r2SCAN gives Ni3Pd2Pt3 in No. 47 a local magnetic moment on Pd of 0.34 μB. r2SCAN gives Zr2TiIr9 in No. 123 a Fermi-level density of states g(EF) in the presence of SOC of 0.68 per eV per atom and a cohesive energy including spin-orbit coupling of 6.89 eV per atom. r2SCAN gives Zr2Ta3W in R-3m a wavelength of the reflectance dip of 650 nm and a reflectance at the dip minimum of 54 %. r2SCAN gives K2Cu2(SO4)3 in No. 19 a magnetic moment per atom of 0.0 μ_B/atom. r2SCAN gives Y6Ge2C in No. 14 a magnetic moment per atom of 0.4 μ_B/atom. r²SCAN+rVV10 predicts that C4H6Cl2N2OV in P-1 has an average electron effective mass of 21.00 mₑ. r2SCAN gives BaLa5 in P4/mmm a width of the photon-energy range with hyperbolic dispersion of 0.00 eV and a mean imaginary dielectric constant ε₂ due to interband transitions at wavelengths of 800 to 2500 nm of 55. HSE06 gives Cs3Na2SnP3 in No. 64 a calculated band-gap energy of 1.9 eV. r2SCAN predicts that Zr3Mn2 in No. 15 has a Drude plasma frequency of 2.39 eV, an rms Fermi velocity ⟨v_F²⟩^(1/2) of 2.08 ×10⁵ m/s, a bulk resistivity × electron mean free path of 19.4 ×10⁻¹⁶ Ω m², a min. plasma freq. of 2.09 eV, a largest principal plasma frequency of 2.55 eV and a ρλ along the most favorable axis of 17.5 ×10⁻¹⁶ Ω m². r2SCAN gives Zr4VZn3 in No. 123 a Drude plasma frequency of 1.55 eV, an rms Fermi velocity ⟨v_F²⟩^(1/2) of 2.59 ×10⁵ m/s, a bulk resistivity × electron mean free path of 58.0 ×10⁻¹⁶ Ω m², a min. plasma freq. of 1.31 eV, a largest principal plasma frequency of 1.65 eV and a ρλ along the most favorable axis of 52.5 ×10⁻¹⁶ Ω m². r²SCAN shifted to the HSE06 gap gives CuAl3Se5 in No. 1 a photon energy hν at the 1 per micron onset of direct absorption of 2.96 eV, a calculated absorption edge offset above Eg of 0.15 eV, a photon energy hν at the 10 per micron onset of direct absorption of 3.62 eV, a linear absorption coefficient (direct transitions, 589 nm) of 0.00 per μm and a limiting efficiency of a 0.5-micrometre-thick solar cell based on the direct absorption spectrum of 5.2 %. As measured, KMg3AlSi3O10(OH)2 (phlogopite, C2/m) has a formation enthalpy of -6207.3 kJ/mol (298 K, from the elements, adjusted for consistency with phase equilibria). r2SCAN predicts that KMg3AlSi3O10(OH)2 in No. 1 has an E_f of -2.8 eV per atom.